SnSTe in R3m, on the lattice of ReSTe by r2SCAN+D3(BJ) -> average nearest-neighbour interatomic distance 2.717 Å, mean Sn-site bond distance (CN = 3) 2.514 Å
Bi2SeTe2, 2D slab by DFT (PBEsol) -> average nearest-neighbour interatomic distance 3.037 Å, thickness between the outermost atoms 7.205 Å, a 4.264 Å, mean Bi-site bond distance (CN = 6) 3.050 Å
Ga5PtW2 in P4/mmm, tetragonal, fixed W2PtAl5 cell by DFT (PBEsol) -> average nearest-neighbour interatomic distance 2.711 Å, mean Ga-site bond distance (CN = 12) 2.775 Å
BaO6Sb2 in P-31m, trigonal, fixed SrSb2O6 cell by DFT (PBE) -> average nearest-neighbour interatomic distance 2.076 Å, mean Ba-site bond distance (CN = 6) 2.622 Å
Li2NbO6Ta in R3, rhombohedral, +2% uniaxial deformation along [0001], cell otherwise fixed by DFT (PBEsol) -> average nearest-neighbour interatomic distance 1.935 Å, shortest Nb–neighbor distance in the first coordination shell 1.897 Å, distance from niobium to the furthest atom in its first coordination sphere 2.107 Å
AlN2P in P3m1, trigonal, fixed AlBN2 cell by rev-vdW-DF2 -> average nearest-neighbour interatomic distance 1.774 Å, mean radius of the first coordination shell around the phosphorus site 1.858 Å
Mo2N in R-3m, rhombohedral, applied [0001]–[1-100] shear of +3.38% by DFT (PBEsol) -> average nearest-neighbour interatomic distance 2.114 Å, shortest N–neighbor distance in the first coordination shell 2.114 Å, distance from nitrogen to the furthest atom in its first coordination sphere 2.131 Å
AgCuRu in P3m1, trigonal, fixed AgCuAl cell by DFT (PBEsol) -> average nearest-neighbour interatomic distance 2.594 Å, mean Ru-site bond distance (CN = 12) 2.745 Å
Ge6NbTa2 in C222, orthorhombic, +3% (010) biaxial strain, out-of-plane dimension fixed by DFT (PBEsol) -> average nearest-neighbour interatomic distance 2.726 Å, shortest Ta–neighbor distance in the first coordination shell 2.736 Å, distance from tantalum to the furthest atom in its first coordination sphere 2.934 Å
In4Te2SeS in P3m1 by PBE+D3(BJ) -> average nearest-neighbour interatomic distance 2.720 Å, a 4.135 Å, c-axis lattice parameter 16.76 Å, mean In-site bond distance (CN = 4) 2.740 Å
CrLaO2S in P4/mmm, tetragonal, fixed LaTiO2S cell by DFT (PBE) -> average nearest-neighbour interatomic distance 2.246 Å, mean Cr-site bond distance (CN = 4) 2.000 Å
Al2AsB2N2P in P-6m2, hexagonal, applied [11-20]–[0001] shear of +1.2% by PBE+D3(BJ) -> average nearest-neighbour interatomic distance 1.851 Å, shortest As–neighbor distance in the first coordination shell 1.851 Å, distance from arsenic to the furthest atom in its first coordination sphere 1.851 Å
Pd2S2SeTe, 2D slab, under an in-plane biaxial strain of +1% by DFT (PBE) -> average nearest-neighbour interatomic distance 2.355 Å, thickness between the outermost atoms 1.550 Å, shortest Se–neighbor distance in the first coordination shell 2.300 Å, distance from selenium to the furthest atom in its first coordination sphere 2.472 Å
Co2HfNiSi4 in Pm, monoclinic, fixed HfPt2NiSi4 cell by DFT (r2SCAN) -> average nearest-neighbour interatomic distance 2.378 Å, mean Co-site bond distance (CN = 10) 2.715 Å
MnW3 in R-3m, rhombohedral, fixed W3Re cell by DFT (PBEsol) -> average nearest-neighbour interatomic distance 2.715 Å, mean Mn-site bond distance (CN = 8) 2.717 Å
CuGeO2 in Cmc21, -3% biaxial strain in the (001) plane, other dimensions held by DFT (PBE) -> average nearest-neighbour interatomic distance 1.927 Å, shortest Cu–neighbor distance in the first coordination shell 1.957 Å, distance from copper to the furthest atom in its first coordination sphere 2.051 Å
CrHfN3Ta in Imm2, orthorhombic, fixed HfTaNbN3 cell by DFT (PBEsol) -> average nearest-neighbour interatomic distance 2.134 Å, mean Cr-site bond distance (CN = 6) 2.225 Å
As2EuNiPd in P4/nmm, tetragonal, fixed EuPdPtAs2 cell by DFT (PBE) -> average nearest-neighbour interatomic distance 2.686 Å, mean Ni-site bond distance (CN = 4) 2.500 Å
GeLiNO in Pca2_1, orthorhombic, fixed LiSiNO cell by DFT (PBEsol) -> average nearest-neighbour interatomic distance 1.775 Å, mean Ge-site bond distance (CN = 4) 1.809 Å
AsF6Li in R-3, rhombohedral, -3% uniaxial deformation along [11-20], cell otherwise fixed by DFT (PBEsol) -> average nearest-neighbour interatomic distance 1.799 Å, shortest As–neighbor distance in the first coordination shell 1.769 Å, distance from arsenic to the furthest atom in its first coordination sphere 1.771 Å
CdO4Zn3 in Cm, monoclinic, +2.25% (001) biaxial strain, out-of-plane dimension fixed by DFT (PBE) -> average nearest-neighbour interatomic distance 2.057 Å, shortest Zn–neighbor distance in the first coordination shell 2.009 Å, distance from zinc to the furthest atom in its first coordination sphere 2.097 Å
PbHfH6 in R-3m, on the lattice of BaHfH6 by DFT (PBE) -> average nearest-neighbour interatomic distance 1.937 Å, mean Pb-site bond distance (CN = 14) 2.749 Å
InN3Sc2 in C2/m, monoclinic, applied [001]–[010] shear of +1.5% by DFT (PBEsol) -> average nearest-neighbour interatomic distance 2.229 Å, shortest N–neighbor distance in the first coordination shell 2.193 Å, distance from nitrogen to the furthest atom in its first coordination sphere 2.326 Å
spinel CdCr2S4 in Fd-3m, +2.25% biaxial strain in the (001) plane, other dimensions held by DFT (PBE) -> average nearest-neighbour interatomic distance 2.462 Å, shortest Cd–neighbor distance in the first coordination shell 2.567 Å, distance from cadmium to the furthest atom in its first coordination sphere 2.567 Å
La2NiO6Ti in P4/mmm, tetragonal, fixed La2NiAlO6 cell by DFT (PBEsol) -> average nearest-neighbour interatomic distance 2.022 Å, mean Ti-site bond distance (CN = 6) 1.890 Å
F2Zn in P4_2/mnm, tetragonal, fixed NiF2 cell by DFT (PBEsol) -> average nearest-neighbour interatomic distance 1.978 Å, mean Zn-site bond distance (CN = 6) 1.994 Å
GeHf in F-43m, cubic, fixed PbGe cell by DFT (PBE) -> average nearest-neighbour interatomic distance 2.793 Å, mean Hf-site bond distance (CN = 4) 2.793 Å
AgBrPSc in R3m, rhombohedral, fixed KScPBr cell by DFT (PBE) -> average nearest-neighbour interatomic distance 2.618 Å, mean Ag-site bond distance (CN = 6) 2.789 Å
Br2Fe2O5Sr3 in I4/mmm, tetragonal, +1.5% (001) biaxial strain, out-of-plane dimension fixed by PBE+D3(BJ) (remark: not the ground state) -> average nearest-neighbour interatomic distance 2.322 Å, shortest Sr–neighbor distance in the first coordination shell 2.544 Å, distance from strontium to the furthest atom in its first coordination sphere 2.877 Å
PtSe4Zr in P2/m, monoclinic, +3% uniaxial deformation along [100], cell otherwise fixed by PBE+D3(BJ) -> average nearest-neighbour interatomic distance 2.586 Å, shortest Zr–neighbor distance in the first coordination shell 2.674 Å, distance from zirconium to the furthest atom in its first coordination sphere 2.690 Å
C4Hf3Nb in Pm-3m, cubic, fixed Ta3NbC4 cell by DFT (PBE) -> average nearest-neighbour interatomic distance 2.239 Å, mean Hf-site bond distance (CN = 6) 2.239 Å
Ni3Ru7 in Amm2, orthorhombic, +1.6% (100) biaxial strain, out-of-plane dimension fixed by DFT (PBE) -> average nearest-neighbour interatomic distance 2.615 Å, shortest Ni–neighbor distance in the first coordination shell 2.565 Å, distance from nickel to the furthest atom in its first coordination sphere 2.733 Å